{"compound": "RuTe2", "space_group": "Pa-3", "method": "r2SCAN shifted to the HSE06 gap", "refractive index at long wavelengths": 3.95, "electronic permittivity": 15.6, "refractive index at 589 nm": 4.93, "onset of direct absorption at 1 per μm [eV]": 1.21, "calculated onset above band gap [eV]": 0.47, "onset of direct absorption at 10 per μm [eV]": 2.24}
{"compound": "Ag2Sc2PaS6", "space_group": "C2/m", "method": "r2SCAN shifted to the HSE06 gap", "refractive index at long wavelengths": 2.66, "electronic permittivity": 7.08, "refractive index at 589 nm": 2.30, "birefringence at long wavelengths": 0.138, "birefringence at 589 nm": 0.363, "onset of direct absorption at 1 per μm [eV]": 1.66}
{"compound": "Na2(OH)Cl", "space_group": "P21/m", "method": "r2SCAN shifted to the HSE06 gap", "refractive index at long wavelengths": 1.53, "electronic permittivity": 2.35, "refractive index at 589 nm": 1.55, "birefringence at long wavelengths": 0.022, "birefringence at 589 nm": 0.022, "Abbe number": 49}
{"compound": "Ni-diopside (CaNiSi2O6)", "lab value": "refractive index 1.7513 (clinopyroxene, at 589 nm, middle principal value)", "method": "r2SCAN+U shifted to the HSE06 gap", "refractive index at long wavelengths": 1.72, "electronic permittivity": 2.95, "refractive index at 589 nm": 1.73, "birefringence at long wavelengths": 0.034, "birefringence at 589 nm": 0.035, "Abbe number": 66}
{"compound": "PdPtS4", "space_group": "C2/m", "method": "r2SCAN+rVV10 shifted to the HSE06 gap", "refractive index at long wavelengths": 3.67, "electronic permittivity": 13.5, "refractive index at 589 nm": 4.92, "birefringence at long wavelengths": 0.652, "birefringence at 589 nm": 2.020, "onset of direct absorption at 1 per μm [eV]": 1.56}
{"compound": "C2H14N6O6P2Zn", "space_group": "Fdd2", "method": "r2SCAN+rVV10 shifted to the HSE06 gap", "refractive index at long wavelengths": 1.56, "electronic permittivity": 2.43, "refractive index at 589 nm": 1.57, "birefringence at long wavelengths": 0.014, "birefringence at 589 nm": 0.014, "Abbe number": 56}
{"compound": "RbAuGeS3", "space_group": "C2/m", "method": "r2SCAN+rVV10 shifted to the HSE06 gap", "refractive index at long wavelengths": 2.20, "electronic permittivity": 4.84, "refractive index at 589 nm": 2.31, "birefringence at long wavelengths": 0.222, "birefringence at 589 nm": 0.254, "onset of direct absorption at 1 per μm [eV]": 2.85}
{"compound": "RbBa(NH2)3", "space_group": "C2/c", "method": "r2SCAN shifted to the HSE06 gap", "refractive index at long wavelengths": 1.66, "electronic permittivity": 2.75, "refractive index at 589 nm": 1.69, "birefringence at long wavelengths": 0.053, "birefringence at 589 nm": 0.071, "Abbe number": 27}
{"compound": "Mg5NpN5", "space_group": "C2/m", "method": "r2SCAN shifted to the HSE06 gap", "refractive index at long wavelengths": 2.82, "electronic permittivity": 7.93, "refractive index at 589 nm": 2.67, "birefringence at long wavelengths": 0.225, "birefringence at 589 nm": 0.372, "onset of direct absorption at 1 per μm [eV]": 1.37}
{"compound": "Ga2S3", "space_group": "I41md", "lab value": "Ga2S3 (β, monoclinic, Cc): size of the birefringence 0.0239 (single crystal); Ga2S3 (γ, F-43m): electronic permittivity 5.8 (298 K, infrared reflectivity)", "method": "r2SCAN+rVV10 shifted to the HSE06 gap", "refractive index at long wavelengths": 2.22, "electronic permittivity": 4.92, "refractive index at 589 nm": 2.30, "birefringence at long wavelengths": 0.013, "birefringence at 589 nm": 0.010, "Abbe number": 20}
{"compound": "HfTeS4", "space_group": "P2/m", "method": "r2SCAN+rVV10 shifted to the HSE06 gap", "refractive index at long wavelengths": 3.36, "electronic permittivity": 11.3, "refractive index at 589 nm": 4.43, "birefringence at long wavelengths": 0.911, "birefringence at 589 nm": 2.108, "onset of direct absorption at 1 per μm [eV]": 1.70}
{"compound": "AgCu3O4", "space_group": "P42/m", "method": "r2SCAN shifted to the HSE06 gap", "refractive index at long wavelengths": 3.19, "electronic permittivity": 10.2, "refractive index at 589 nm": 3.24, "birefringence at long wavelengths": 0.195, "birefringence at 589 nm": 0.345, "onset of direct absorption at 1 per μm [eV]": 1.70}
{"compound": "Cs2MnAuSe4", "space_group": "Amm2", "method": "r2SCAN+rVV10 shifted to the HSE06 gap", "refractive index at long wavelengths": 2.23, "electronic permittivity": 4.99, "refractive index at 589 nm": 2.63, "birefringence at long wavelengths": 0.873, "birefringence at 589 nm": 1.529, "onset of direct absorption at 1 per μm [eV]": 2.38}
{"compound": "KPb2PuBr8", "space_group": "P2/m", "method": "r2SCAN+rVV10 shifted to the HSE06 gap", "refractive index at long wavelengths": 1.85, "electronic permittivity": 3.42, "refractive index at 589 nm": 1.89, "birefringence at long wavelengths": 0.045, "birefringence at 589 nm": 0.048, "Abbe number": 31}
{"compound": "ScInF6", "space_group": "R-3", "method": "r2SCAN shifted to the HSE06 gap", "refractive index at long wavelengths": 1.45, "electronic permittivity": 2.09, "refractive index at 589 nm": 1.46, "birefringence at long wavelengths": 0.003, "birefringence at 589 nm": 0.003, "Abbe number": 77}
{"compound": "GeSi2As3", "space_group": "C2/m", "method": "r2SCAN+rVV10 shifted to the HSE06 gap", "refractive index at long wavelengths": 3.27, "electronic permittivity": 10.7, "refractive index at 589 nm": 3.86, "birefringence at long wavelengths": 0.157, "birefringence at 589 nm": 0.109, "onset of direct absorption at 1 per μm [eV]": 1.91}
{"compound": "Cs3AgS2", "space_group": "R-3c", "method": "r2SCAN+rVV10 shifted to the HSE06 gap", "refractive index at long wavelengths": 1.92, "electronic permittivity": 3.68, "refractive index at 589 nm": 2.00, "birefringence at long wavelengths": 0.149, "birefringence at 589 nm": 0.182, "Abbe number": 15}
{"compound": "SrCoPoO5", "space_group": "C2/c", "method": "r2SCAN+U shifted to the HSE06 gap", "refractive index at long wavelengths": 2.34, "electronic permittivity": 5.49, "refractive index at 589 nm": 2.33, "birefringence at long wavelengths": 0.242, "birefringence at 589 nm": 0.414, "onset of direct absorption at 1 per μm [eV]": 1.30}
{"compound": "MgTiN2", "space_group": "Pnma", "method": "r2SCAN shifted to the HSE06 gap", "refractive index at long wavelengths": 2.64, "electronic permittivity": 6.97, "refractive index at 589 nm": 2.92, "birefringence at long wavelengths": 0.127, "birefringence at 589 nm": 0.254, "onset of direct absorption at 1 per μm [eV]": 2.08}
{"compound": "CrTaMoO6", "space_group": "C2/c", "method": "r2SCAN+U shifted to the HSE06 gap", "refractive index at long wavelengths": 2.51, "electronic permittivity": 6.28, "refractive index at 589 nm": 2.61, "birefringence at long wavelengths": 0.167, "birefringence at 589 nm": 0.386, "onset of direct absorption at 1 per μm [eV]": 1.51}
{"compound": "RbY2Cu3S5", "space_group": "Cmcm", "method": "r2SCAN shifted to the HSE06 gap", "refractive index at long wavelengths": 2.56, "electronic permittivity": 6.54, "refractive index at 589 nm": 2.79, "birefringence at long wavelengths": 0.083, "birefringence at 589 nm": 0.133, "onset of direct absorption at 1 per μm [eV]": 2.76}
{"compound": "ordered K1.5Li0.5Se", "space_group": "Ibam", "method": "r2SCAN+rVV10 shifted to the HSE06 gap", "refractive index at long wavelengths": 1.91, "electronic permittivity": 3.65, "refractive index at 589 nm": 2.01, "birefringence at long wavelengths": 0.035, "birefringence at 589 nm": 0.050, "Abbe number": 11}
{"compound": "C7H7N3O3", "space_group": "Pmn21", "method": "r2SCAN+rVV10 shifted to the HSE06 gap", "refractive index at long wavelengths": 1.74, "electronic permittivity": 3.01, "refractive index at 589 nm": 1.78, "birefringence at long wavelengths": 0.254, "birefringence at 589 nm": 0.280, "Abbe number": 25}
{"compound": "AgCu6VMo5O24", "space_group": "P1", "method": "r2SCAN shifted to the HSE06 gap", "refractive index at long wavelengths": 2.13, "electronic permittivity": 4.53, "refractive index at 589 nm": 2.28, "birefringence at long wavelengths": 0.087, "birefringence at 589 nm": 0.164, "onset of direct absorption at 1 per μm [eV]": 2.44}